Rb2Hf2O5 (space group P4/mmm) | DFT-PBE | unit-cell edge length a 4.077 Å | unit cell dimension c 9.154 Å
SnGeSeTe (space group Pmc21), sheet, 2 layers | rev-vdW-DF2 (remark: doubtful) | ionization energy 4.43 eV
Ti3Co3GeSi2 (space group P-62m) | DFT (LDA) | average DOS within approximately ±0.4 eV of the Fermi level 0.725 states/eV per atom
ordered Hf0.5Zr0.5O2 (space group Pban) | DFT-PBE | unit-cell edge length a 5.100 Å | b lattice parameter 5.254 Å | unit cell dimension c 5.099 Å | density 8.111 g/cm^3 | average nearest-neighbor distance ⟨d_NN⟩ 2.062 Å | mean Zr–neighbor distance (4 nearest neighbors) 2.086 Å